Crystal & Symmetry & Case & Method & Length of the most stretched Ge–As bond at 12.5% tensile strain [angstrom] & Length of the most stretched Ge–As bond at 15% tensile strain [angstrom] & Length of the most stretched Ge–As bond at 17.5% tensile strain [angstrom] & Length of the most stretched Ge–As bond at 20% tensile strain [angstrom] & Length of the most stretched Ge–As bond at 22.5% tensile strain [angstrom] \\
\hline
Ge & Fd-3m & ordered alloy with As on 1 of 16 Ge sites, neutral Ge15As cell of symmetry F-43m, in tension along [111], other stresses relaxed & r2SCAN & 2.857 & 2.970 & 3.109 & 3.282 & 3.793 \\